Pca2_1 HfO2 (001) slab in vacuum (6 cation layers), polar axis c, with 1 × (O replaced by 2 Cl) on each face per 26 Å² cell, faces named by its polarization as cut by HSE06 on r2SCAN+rVV10 geometries (remark: not checked against measurements; the film left that phase as it relaxed, and what it became depends on the search; the k-mesh can miss a band edge) -> ionization energy at the positive polar face 8.54 eV, VBM depth below the vacuum level of the negative polar face 8.66 eV, electron affinity (positive polarization face) 3.53 eV, EA of the negatively polarized surface 3.65 eV, calculated Eg (counting any surface states) 5.01 eV
a free-standing (-111) film of 6 cation layers cut from monoclinic (P21/c) HfO2, bare, doped with 1 Nb for Hf and 1 N for O per 44 Å² cell, dopants in the second cation layer by r2SCAN+rVV10 (remark: not checked against measurements; the k-mesh can miss a band edge) -> ionisation potential of the dopant-side surface 6.87 eV, ionisation energy of the far face 6.72 eV, electron affinity (E_vac − EC), near-dopant face 3.58 eV, EA (far face) 3.43 eV, calculated Eg (counting any surface states) 3.29 eV
m-Hf0.5Zr0.5O2 (100) slab in vacuum (P21/c, 6 cation layers), Hf and Zr in alternate planes, with 1 × (O added as a peroxide) on each face per 27 Å² cell by r2SCAN+rVV10 (remark: not checked against measurements; the k-mesh can miss a band edge) -> ionization potential (IP) at the face with the higher vacuum level 7.66 eV, ionisation energy I measured to the lower of the slab's two vacuum levels 6.73 eV, electron affinity (E_vac − EC), higher-E_vac face 4.54 eV, electron affinity of the surface with the lower vacuum level 3.61 eV, calculated Eg (counting any surface states) 3.12 eV
substrate-free HfO2 film 6 cation layers thick, cut parallel to the (101) plane of the tetragonal P42/nmc crystal, indexed on a 3.6 × 3.6 × 5.2 Å cell, 1×2 cell, bare, doped with 2 La for Hf and 1 O vacancy per 89 Å² cell, dopants in the second cation layer by r2SCAN+rVV10 (remark: not checked against measurements; the doped film is only metastable; the k-mesh can miss a band edge) -> ionisation potential of the dopant-side surface 7.05 eV, ionisation energy of the far face 7.15 eV, electron affinity (E_vac − EC), near-dopant face 2.49 eV, EA (far face) 2.59 eV, calculated Eg (counting any surface states) 4.56 eV